Simulation summary

When vanadium (V, which isn't a vacancy) on B's site in BN in F-43m (charge +1, spin 1/2, about D2d symmetry, nucleus: B with 4 N at 1.54 to 1.57 Å, 2.62 Å from the atom with the most spin, mean of 4 alike) is calculated with HSE06 hybrid DFT (remark: in a test radical the isotropic part was over 25% off the all-electron value), the principal ¹¹B hyperfine coupling constant of smallest magnitude is -1.14 MHz, the intermediate-magnitude principal value of the ¹¹B hyperfine tensor is -1.58 MHz, the boron-11 HFC principal value (largest in magnitude) is 2.52 MHz and the core-polarization contribution to the ¹¹B isotropic hyperfine coupling constant is 0.02 MHz.